Calculated properties

wurtzite aluminum nitride (P6$_3$mc), Al$_\text{i}$ center, C1 geometry, q = -1 | DFT (r2SCAN) (remark: the structure may be metastable in r2SCAN; the structure changed as it relaxed) | d$_{min}$(Al–N) at the defect: 1.829 Å | net spin magnetic moment: 0 μB